First-principles data

## rhombohedral ordered Sc0.5In0.5N [R-3m], (10-10) biaxial strain, ε = +3%
HSE06 results
calculated Eg^dir: 3.195 eV

## anatase HfO2 [I4_1/amd], (001) biaxial strain, ε = -0.5%
r2SCAN results
remark: doubtful
hole effective mass (harmonic mean over directions): 1.118 m_e

## rhombohedral InGaAl2Se6 [R3], ε_[11-20] = +2%, uniaxial
PBEsol results
E_strained − E_unstrained: 2.258 meV/atom
longitudinal stress in uniaxial tension (+) or compression (−): 1.733 GPa

## cubic LaOF [F-43m]
BLYP results
ΔE relative to R-3m: 52.13 meV/atom

## orthorhombic ordered Ge0.5Si0.5O2 [Cmmm], sheared by +3% between the [001] and [010] axes
LDA results
lowest zone-center optical phonon frequency (negative if imaginary): 180.9 cm-1
mean high-frequency relative permittivity: 3.845
directionally averaged long-wavelength refractive index: 1.961

## monoclinic Zr2TiPdSi4 [Pm], +2.4% (010) biaxial strain, out-of-plane dimension fixed
SCAN results
DOS near EF (about ±0.2 eV): 0.510 states/eV per atom

## cubic V4C [Pm-3m]
r2SCAN results
remark: doubtful: it includes the strain energy of another functional's geometry
formation energy from the elements: -0.2 eV atom⁻¹

## orthorhombic SrSnO3 [Imma], at p = 2.5 GPa
HSE06@PBE results
calculated electronic band gap: 3.6 eV
experiment: SrSnO3 (Pnma): optical gap 3.88 eV (298 K, direct allowed, undoped sample, UV-visible absorption)

## rhombohedral Bi2FeAlO6 [R3], sheared by +4.5% between the [1-100] and [0001] axes
HSE06 results
magnetic moment: 0.5 μB per atom

## rhombohedral InAlAsSb [R3m]
PBE results
average volume per atom: 30 Å³ per atom

## orthorhombic TaInB4 [Pmmm]
PBE results
formation energy from the elements: 0.2 eV atom⁻¹

## orthorhombic ZrTa2W2C5 [Imm2]
r2SCAN results
D_calc: 13.12 g/cm^3
avg. NN distance rNN: 2.209 Å
unit-cell parameter a: 3.154 Å
lattice constant b: 4.475 Å
lattice constant c: 15.79 Å
mean bond length between the Zr site and its 6 nearest neighbours: 2.277 Å

## orthorhombic Tm2MnB2 [Pnma]
PBE results
unit-cell parameter a: 6.538 Å
lattice constant b: 5.099 Å
lattice constant c: 10.01 Å

## rhombohedral GeCSi6 [R3]
GFN1-xTB (tight binding) results
DOS near EF (about ±0.2 eV): 0.215 states/eV per atom

## monoclinic ZrPtS4 [P2/m]
PBE+D3(BJ) results
electron band mass: 0.42 m_e

## monoclinic SnGe4SeTe4 [Cm], +2% (010) biaxial strain, out-of-plane dimension fixed
PBEsol results
remark: doubtful: the gap is so narrow that the bands may be inverted
hole effective mass (harmonic mean over directions): 0.113 m_e

## TiSiO4 [Pnc2], -3% biaxial strain in the (001) plane
r2SCAN results
electron band mass: 2.00 m_e

## orthorhombic Co2TiRuSi8 [Pmm2]
MACE-MPA-0 (machine-learned potential) results
lowest zone-center optical phonon frequency (negative if imaginary): 81.88 cm-1

## hexagonal LaCu2 [P6/mmm]
r2SCAN results
remark: without LO-TO splitting
highest Γ-point phonon frequency: 183 cm-1

## Nb2W2Se5Te3 [P3m1], +1% biaxial strain in the (0001) plane
rev-vdW-DF2 results
average volume per atom: 23 Å³ per atom

## Si2O3H2 [R-3]
r2SCAN results
calculated Eg^dir: 7.067 eV

## orthorhombic MoAg [Cmmm], ε_[001] = -2%, uniaxial
PBE results
DOS near EF (about ±0.2 eV): 0.726 states/eV per atom
mean carrier speed at the Fermi energy: 5.641 10⁵ m/s

## InGaAlSb3 [P3m1]
LAK results
average volume per atom: 33 Å³ per atom

## Mg2AsCl [R3m], +1.5% biaxial strain in the (0001) plane
HSE06 results
calculated Eg^dir: 0.673 eV